Simulation summary

## rhombohedral Bi₂Te₃ (space group R3̄m), Mg replacing Bi
DD-RSH-CAM + a hydrogenic model with r2SCAN's band mass results
remark: spin-orbit coupling matters here, and is left out; this method missed its lab check
acceptor ionization energy (0/-): 0.00 eV
trap depth E_c − E_t (0/-): 0.70 eV

## monoclinic HfO₂, W replacing Hf neighboring La replacing Hf, charge -2, spin 3/2, about C1 symmetry, nucleus: W with 6 O at 2.03 to 2.20 Å, part of the defect and with the most spin
r2SCAN on HSE06 geometries results
remark: transition-metal guests' couplings missed their lab check; the orbital term is left out, and may be large; the isotropic part lacks core polarization; in a test radical the isotropic part was over 25% off the all-electron value
anisotropic ¹⁸³W hyperfine coupling constant b (A∥ = a + 2b): 1.67 MHz

## hafnium adatom on silver (100)
transition-state theory on RPBE with r2SCAN+rVV10's prefactor results
remark: the same calculation in r2SCAN+rVV10 missed its lab check on barriers; the prefactor is assumed, and may be tenfold off
per-path rate constant for adatom exchange with a surface atom at 25 °C: 6.6e+09 s⁻¹
per-path rate constant for adatom exchange with a surface atom at 100 °C: 2.1e+10 s⁻¹
per-path rate constant for adatom exchange with a surface atom at 250 °C: 7.7e+10 s⁻¹

## amorphous In-Ga-Zn oxide (In:Ga:Zn = 4:1:1), H atom (of a hydroxyl; nearest O at 0.971 and 2.30 Å; its O has Ga at 1.93 Å (which has 5 O), In at 2.25 Å (6 O)) at interstitial H (charge +1; as a hydroxyl; nearest metals Ga at 2.3 Å, Ga at 2.6 Å, In at 2.7 Å, Zn at 3.2 Å and In at 3.2 Å)
HSE06 on r2SCAN geometries results
remark: such values missed their lab check, which had only other elements; a learned potential made the glass
²H quadrupole coupling constant C_Q: 0.285 MHz
asymmetry parameter η of the electric field gradient tensor: 0.08